Computed values

According to harmonic transition-state theory on rev-vdW-DF2, the reaction Pt(CH3)2(CO)2* → Pt(CH2)(CH3)(CO)2* + H* on Si-terminated PtSi(011) (axes b < a < c) precovered with 3.8 N(CH3)2 per nm² (1.58 nm² cell) (remark: this method missed its lab check on clean surfaces' barriers; may be too fast, as any rise to the separated fragments isn't counted) has a 200 °C forward rate constant, log10(k/s⁻¹) of 0.8, a 300 °C forward rate constant, log10(k/s⁻¹) of 3.0, a 400 °C forward rate constant, log10(k/s⁻¹) of 4.5 and a decadic logarithm of the reactive sticking coefficient at 300 °C in the absence of blocking by the layer of -10.5.
At the harmonic transition-state theory on rev-vdW-DF2 level, breakdown of Co(CH2CHCH2)(CO)3 already adsorbed on Co/Si-terminated CoSi2(110) into Co(CO)3* and CH2CHCH2* (remark: this method missed its lab check on barriers; an adsorbed state has a lower form, perhaps behind a barrier; the path may rise further; only an estimate, as no saddle converged; further bonds break past the saddle) shows a 200 °C forward rate constant, log10(k/s⁻¹) of 11.3, a 300 °C forward rate constant, log10(k/s⁻¹) of 11.4 and a 400 °C forward rate constant, log10(k/s⁻¹) of 11.5.
At the harmonic transition-state theory on rev-vdW-DF2 level, the reaction Ru(acac)2(CO)2* + H* → Ru(acac)(CO)2* + Hacac* on Ru(0001) (Hacac: acetylacetone (enol), acac: acetylacetonate) (remark: this method missed its lab check on barriers; a lower path, on which other bonds change too, may exist; an H atom lies under the surface at this top, so a lower path may exist; only an estimate, as no saddle converged) shows a 200 °C forward rate constant per site at unit coverages, log10(k/s⁻¹) of 2.4, a 300 °C forward rate constant per site at unit coverages, log10(k/s⁻¹) of 4.5 and a 400 °C forward rate constant per site at unit coverages, log10(k/s⁻¹) of 6.0.
At the harmonic transition-state theory on r²SCAN+rVV10//rev-vdW-DF2 level, the reaction Mo((CH3)3CN)2(N(CH3)2)2* → Mo(CH3C(CH2)(CH3)N)((CH3)3CN)(N(CH3)2)2* + H* on Si-terminated tetragonal MoSi2(112) precovered with 1.8 (CH3)3CN per nm² (1.65 nm² cell) (remark: the same calculation in rev-vdW-DF2 missed its lab check on clean surfaces' barriers; the surface itself rearranges; may be too fast, as any rise to the separated fragments isn't counted) shows a 200 °C forward rate constant, log10(k/s⁻¹) of -7.8, a 300 °C forward rate constant, log10(k/s⁻¹) of -4.1, a 400 °C forward rate constant, log10(k/s⁻¹) of -1.5 and a decadic logarithm of the reactive sticking coefficient at 300 °C in the absence of blocking by the layer of -12.3.
At the harmonic transition-state theory on r²SCAN+rVV10//rev-vdW-DF2 level, the dissociation step *(CH3)2NNH2 → *N(CH3)2 + *NH2 on the (111) facet of Pt (remark: the same calculation in rev-vdW-DF2 missed its lab check on barriers; no saddle was found on the path) shows a 200 °C forward rate constant, log10(k/s⁻¹) of 8.9, a 300 °C forward rate constant, log10(k/s⁻¹) of 10.0, a 400 °C forward rate constant, log10(k/s⁻¹) of 10.7, a lg(k_rev/s⁻¹) at 300 °C, site-normalised, unit coverages of 5.4 and a log10 of the reactive sticking probability at 300 °C of 0.0.
At the harmonic transition-state theory on rev-vdW-DF2 level, the elementary step CoCl2* → CoCl* + Cl* on CoAl(110) (Al/Co termination, C2H5 precoverage 5.5 nm⁻²) (0.91 nm² cell) (remark: this method missed its lab check on clean surfaces' barriers; the layer rearranges into a higher form than its reference, and a lower one may exist; the saddle has no imaginary mode on a rigid slab; the search may have missed a lower arrangement of the layer) shows a 200 °C forward rate constant, log10(k/s⁻¹) of 12.1, a 300 °C forward rate constant, log10(k/s⁻¹) of 12.2 and a 400 °C forward rate constant, log10(k/s⁻¹) of 12.2.
According to harmonic transition-state theory on optB88-vdW//rev-vdW-DF2, SiH2I2(ads) → SiH2I(ads) + I(ads) on NiSi2(111) (Si termination, Cl precoverage 8.7 nm⁻²) (1.15 nm² cell) (remark: the same calculation in rev-vdW-DF2 missed its lab check on clean surfaces' barriers; the surface itself rearranges; the barrier may be too high, as the path starts above the reactants' lowest state; the layer rearranges into a higher form than its reference, and a lower one may exist) has a 200 °C forward rate constant, log10(k/s⁻¹) of -15.0, a 300 °C forward rate constant, log10(k/s⁻¹) of -10.4 and a 400 °C forward rate constant, log10(k/s⁻¹) of -7.1.
According to harmonic transition-state theory on rev-vdW-DF2, Al(CH3O)(CH3)(ads) → Al(CH3O)(ads) + CH3(ads) on Al-terminated ZrAl3-type ZrAl3(110) (remark: this method missed its lab check on barriers) has a 200 °C forward rate constant, log10(k/s⁻¹) of 3.3, a 300 °C forward rate constant, log10(k/s⁻¹) of 5.0, a 400 °C forward rate constant, log10(k/s⁻¹) of 6.2 and a lg(k_rev/s⁻¹) at 300 °C, site-normalised, unit coverages of 11.7.
At the harmonic transition-state theory on r²SCAN+rVV10//rev-vdW-DF2 level, the reaction Ru(acac)2(CO)2* → Ru(acac)2(CO)* + CO* on Al-terminated RuAl(100) precovered with 2.5 CH3 per nm² (1.61 nm² cell, acac: acetylacetonate) (remark: the same calculation in rev-vdW-DF2 missed its lab check on clean surfaces' barriers; may be too fast, as any rise to the separated fragments isn't counted) shows a 200 °C forward rate constant, log10(k/s⁻¹) of 3.0, a 300 °C forward rate constant, log10(k/s⁻¹) of 4.7 and a 400 °C forward rate constant, log10(k/s⁻¹) of 5.9.
According to harmonic transition-state theory on r²SCAN+rVV10//rev-vdW-DF2, the reaction Ir(CH2CHCHCH2)(Cp)* → Ir(CH2CHCHCH2)* + (Cp)* on Ir(111) precovered with 5.6 NH per nm² (1.61 nm² cell) (remark: the same calculation in rev-vdW-DF2 missed its lab check on clean surfaces' barriers; the layer rearranges into a lower form than its reference; the layer has a lower arrangement that the search missed; counts from the reactant's rearranged layer; the top may be too high, as its layer is in a higher form than the reactant's; the search may have missed a lower arrangement of the layer; DFT didn't follow the whole path; may be too fast, as any rise to the separated fragments isn't counted) has a 200 °C forward rate constant, log10(k/s⁻¹) of -12.4, a 300 °C forward rate constant, log10(k/s⁻¹) of -8.1 and a 400 °C forward rate constant, log10(k/s⁻¹) of -5.1.
According to harmonic transition-state theory on r²SCAN+rVV10//rev-vdW-DF2, the bond scission of adsorbed BH2 that gives BH* and H* on rhodium (100) (remark: the same calculation in rev-vdW-DF2 missed its lab check on barriers) has a 200 °C forward rate constant, log10(k/s⁻¹) of 11.4, a 300 °C forward rate constant, log10(k/s⁻¹) of 11.8, a 400 °C forward rate constant, log10(k/s⁻¹) of 12.1 and a lg(k_rev/s⁻¹) at 300 °C, site-normalised, unit coverages of 9.8.
According to harmonic transition-state theory on RPBE//rev-vdW-DF2, the reaction SiH2Cl2* → SiHCl2* + H* on Si-terminated tetragonal WSi2(112) precovered with 4.8 CH3 per nm² (1.24 nm² cell) (remark: the surface itself rearranges; the saddle is mainly another motion than the bond's breaking; the reactant is unbound in this method, so this means little) has a 200 °C forward rate constant, log10(k/s⁻¹) of -7.7, a 300 °C forward rate constant, log10(k/s⁻¹) of -4.3 and a 400 °C forward rate constant, log10(k/s⁻¹) of -2.0.
At the harmonic transition-state theory on r²SCAN+rVV10//rev-vdW-DF2 level, the reaction Ni(CH2CHCH2)(Cp)* → Ni(Cp)* + CH2CHCH2* on Ni/Si-terminated NiSi(111) precovered with 4.3 I per nm² (1.16 nm² cell) (remark: the same calculation in rev-vdW-DF2 missed its lab check on clean surfaces' barriers; the layer rearranges into a higher form than its reference, and a lower one may exist; may be too fast, as any rise to the separated fragments isn't counted) shows a 200 °C forward rate constant, log10(k/s⁻¹) of 2.2, a 300 °C forward rate constant, log10(k/s⁻¹) of 4.1 and a 400 °C forward rate constant, log10(k/s⁻¹) of 5.5.
At the harmonic transition-state theory on r²SCAN+rVV10//rev-vdW-DF2 level, the surface reaction Ta(CH3)3Cl2* → Ta(CH2)(CH3)2Cl2* + H* on aluminum-terminated Al3Ta(110) precovered with 3.6 CH3CH(CH2)CH3/nm² (1.4 nm² cell) (remark: the same calculation in rev-vdW-DF2 missed its lab check on clean surfaces' barriers; the layer rearranges into a higher form than its reference, and a lower one may exist; may be too fast, as any rise to the separated fragments isn't counted) shows a 200 °C forward rate constant, log10(k/s⁻¹) of -3.7, a 300 °C forward rate constant, log10(k/s⁻¹) of -1.1, a 400 °C forward rate constant, log10(k/s⁻¹) of 0.7 and a decadic logarithm of the reactive sticking coefficient at 300 °C in the absence of blocking by the layer of -14.6.
At the harmonic transition-state theory on rev-vdW-DF2 level, the reaction HfNCl* → HfCl* + N* on Hf/N-terminated HfN(100) (remark: this method missed its lab check on barriers) shows a 200 °C forward rate constant, log10(k/s⁻¹) of -21.5, a 300 °C forward rate constant, log10(k/s⁻¹) of -15.5, a 400 °C forward rate constant, log10(k/s⁻¹) of -11.3 and a lg(k_rev/s⁻¹) at 300 °C, site-normalised, unit coverages of 9.9.
At the harmonic transition-state theory on r²SCAN+rVV10//rev-vdW-DF2 level, the reaction Al(CH3CH(CH2)CH3)(Me-amd)* → Al(CH3CH(CH2)CH3)* + Me-amd* on Al-terminated Ni2Al3(10-11) (Me-amd: N,N'-dimethylacetamidinate) (remark: the same calculation in rev-vdW-DF2 missed its lab check on barriers; DFT didn't follow the whole path) shows a 200 °C forward rate constant, log10(k/s⁻¹) of 3.8, a 300 °C forward rate constant, log10(k/s⁻¹) of 5.6, a 400 °C forward rate constant, log10(k/s⁻¹) of 6.9 and a lg(k_rev/s⁻¹) at 300 °C, site-normalised, unit coverages of 3.9.
At the harmonic transition-state theory on optB88-vdW//rev-vdW-DF2 level, Ni(tmeda)Cl2* + AlCl3* → Ni(tmeda)Cl* + AlCl4* on the Al-terminated NiAl(100) surface (tmeda: tetramethylethylenediamine) (remark: the same calculation in rev-vdW-DF2 missed its lab check on barriers) shows a 200 °C forward rate constant per site at unit coverages, log10(k/s⁻¹) of 10.0, a 300 °C forward rate constant per site at unit coverages, log10(k/s⁻¹) of 10.4, a 400 °C forward rate constant per site at unit coverages, log10(k/s⁻¹) of 10.7 and a lg(k_rev/s⁻¹) at 300 °C, site-normalised, unit coverages of 11.7.
At the harmonic transition-state theory on rev-vdW-DF2 level, Si3H8* + Br* ⟶ SiH3SiH2SiH2* + HBr* on the mixed Sc-Si termination of ScSi(010) with axes c < a < b (remark: this method missed its lab check on barriers; no saddle, and the path may rise further) shows a 200 °C forward rate constant per site at unit coverages, log10(k/s⁻¹) of -16.0, a 300 °C forward rate constant per site at unit coverages, log10(k/s⁻¹) of -10.5 and a 400 °C forward rate constant per site at unit coverages, log10(k/s⁻¹) of -6.7.
At the harmonic transition-state theory on r²SCAN+rVV10//rev-vdW-DF2 level, the reaction Si(CH3)(N(C(CH3)(NCH(CH3)2))(CH(CH3)2))* → SiN(C(CH3)(NCH(CH3)2))(CH(CH3)2)* + CH3* on Co(0001) (remark: the same calculation in rev-vdW-DF2 missed its lab check on barriers; its magnetic state may differ from rev-vdW-DF2's) shows a 200 °C forward rate constant, log10(k/s⁻¹) of -8.0, a 300 °C forward rate constant, log10(k/s⁻¹) of -4.4, a 400 °C forward rate constant, log10(k/s⁻¹) of -1.9 and a lg(k_rev/s⁻¹) at 300 °C, site-normalised, unit coverages of -4.3.
According to harmonic transition-state theory on RPBE//rev-vdW-DF2, the reaction Sc(Me-amd)Cp2* → Sc(cyclo[CCHCHCHCH])(Me-amd)(Cp)* + H* on Al/Sc-terminated Al3Sc(111) precovered with 2.5 CH3CH(CH2)CH3 per nm² (2.03 nm² cell, Me-amd: N,N'-dimethylacetamidinate) (remark: may be too fast, as any rise to the separated fragments isn't counted; the reactant is unbound in this method, so this means little) has a 200 °C forward rate constant, log10(k/s⁻¹) of -6.1, a 300 °C forward rate constant, log10(k/s⁻¹) of -2.8 and a 400 °C forward rate constant, log10(k/s⁻¹) of -0.4.
At the harmonic transition-state theory on optB88-vdW//rev-vdW-DF2 level, MoCl4(ads) → MoCl3(ads) + Cl(ads) on Mo3Si(110) (Si termination, H precoverage 14.8 nm⁻²) (1.35 nm² cell) (remark: the same calculation in rev-vdW-DF2 missed its lab check on clean surfaces' barriers; an adsorbed state may be short-lived; the saddle has no imaginary mode on a rigid slab; the layer rearranges into a higher form than its reference, and a lower one may exist; may be too fast, as any rise to the separated fragments isn't counted) shows a 200 °C forward rate constant, log10(k/s⁻¹) of 6.6, a 300 °C forward rate constant, log10(k/s⁻¹) of 7.6 and a 400 °C forward rate constant, log10(k/s⁻¹) of 8.4.
At the harmonic transition-state theory on rev-vdW-DF2 level, Ta(CH3)3Cl2(ads) → Ta(CH3)3Cl(ads) + Cl(ads) on TaSi2(10-12) (Si termination, H precoverage 13.8 nm⁻²) (1.53 nm² cell) (remark: this method missed its lab check on clean surfaces' barriers; the surface itself rearranges; may be too fast, as any rise to the separated fragments isn't counted) shows a 200 °C forward rate constant, log10(k/s⁻¹) of 1.6, a 300 °C forward rate constant, log10(k/s⁻¹) of 3.4, a 400 °C forward rate constant, log10(k/s⁻¹) of 4.7 and a decadic logarithm of the reactive sticking coefficient at 300 °C in the absence of blocking by the layer of -9.4.
At the harmonic transition-state theory on RPBE//rev-vdW-DF2 level, the reaction SiH3CH3* → CH3* + SiH3* on Si-terminated IrSi(011) (axes b < a < c) precovered with 8.9 CH3 per nm² (1.57 nm² cell) (remark: the layer rearranges into a lower form than its reference; the layer has a lower arrangement that the search missed; the barrier may be too high, as the path starts above the reactants' lowest state; counts from the reactant's rearranged layer; the top may be too high, as its layer is in a higher form than the reactant's; the barrier may be too low, as DFT didn't follow the whole path; the reactant is unbound in this method, so this means little) shows a 200 °C forward rate constant, log10(k/s⁻¹) of -24.7, a 300 °C forward rate constant, log10(k/s⁻¹) of -18.2 and a 400 °C forward rate constant, log10(k/s⁻¹) of -13.6.
According to harmonic transition-state theory on RPBE//rev-vdW-DF2, the decomposition of surface-bound MoCl5 to surface-bound MoCl4 and Cl on Mo(110) with 10.7 coadsorbed Si atoms per nm² (1.12 nm² cell) (remark: an adsorbed state may be short-lived; it may split as it lands; no saddle, as the path falls straight to the products; may be too fast, as any rise to the separated fragments isn't counted) has a 200 °C forward rate constant, log10(k/s⁻¹) of 8.7, a 300 °C forward rate constant, log10(k/s⁻¹) of 9.3 and a 400 °C forward rate constant, log10(k/s⁻¹) of 9.8.
At the harmonic transition-state theory on RPBE//rev-vdW-DF2 level, breakdown of Ti(CH3)Cl2 already adsorbed on N/Ti-terminated TiN(100) into TiCl2* and CH3* shows a 200 °C forward rate constant, log10(k/s⁻¹) of -0.9, a 300 °C forward rate constant, log10(k/s⁻¹) of 1.4, a 400 °C forward rate constant, log10(k/s⁻¹) of 3.1 and a lg(k_rev/s⁻¹) at 300 °C, site-normalised, unit coverages of 5.3.
At the harmonic transition-state theory on r²SCAN+rVV10//rev-vdW-DF2 level, the reaction TiCpCl3* → TiCl3* + (Cp)* on Al-terminated γ-TiAl(110) precovered with 7.3 Cl per nm² (1.37 nm² cell) (remark: the same calculation in rev-vdW-DF2 missed its lab check on clean surfaces' barriers; the surface itself rearranges; the energy of spin polarization is rev-vdW-DF2's; the layer rearranges into a lower form than its reference; the program warned about an electronic state; counts from the reactant's rearranged layer; the search may have missed a lower arrangement of the layer; may include a further rebuilding of the surface; the layer is metastable; a lower path may have been missed; only an estimate, as no saddle converged; the slab's lower magnetic state isn't used; may be too fast, as any rise to the separated fragments isn't counted) shows a 200 °C forward rate constant, log10(k/s⁻¹) of -13.7, a 300 °C forward rate constant, log10(k/s⁻¹) of -9.1 and a 400 °C forward rate constant, log10(k/s⁻¹) of -5.8.
According to harmonic transition-state theory on RPBE//rev-vdW-DF2, the reaction Ti(C6H6)* → Ti(cyclo[CCHCHCHCHCH])* + H* on Si/Ti-terminated Ti5Si3(0001) (remark: the program warned about an electronic state) has a 200 °C forward rate constant, log10(k/s⁻¹) of 8.2, a 300 °C forward rate constant, log10(k/s⁻¹) of 9.1, a 400 °C forward rate constant, log10(k/s⁻¹) of 9.8 and a lg(k_rev/s⁻¹) at 300 °C, site-normalised, unit coverages of 5.0.
At the harmonic transition-state theory on optB88-vdW//rev-vdW-DF2 level, the elementary step Rh(CH2CHCH2)(CO)2* → Rh(CO)2* + CH2CHCH2* over the Al/Rh termination of RhAl(110) after deposition of 15.8 Al atoms per nm² (1.01 nm² cell) (remark: the same calculation in rev-vdW-DF2 missed its lab check on clean surfaces' barriers; the surface itself rearranges; DFT didn't follow the whole path; the saddle is mainly another motion than the bond's breaking; may be too fast, as any rise to the separated fragments isn't counted) shows a 200 °C forward rate constant, log10(k/s⁻¹) of 10.5, a 300 °C forward rate constant, log10(k/s⁻¹) of 11.0, a 400 °C forward rate constant, log10(k/s⁻¹) of 11.4 and a log10 of the reactive sticking probability at 300 °C of 0.0.